pentatitanium trisilicide (P6_3/mcm), C diffusing interstitially by DFT-r2SCAN (remark: not checked against measurements; a lower path may have been missed) → activation energy for migration along [001] neglecting zero-point energy 3.50 eV, E_m along [001] (with ZPE) 3.48 eV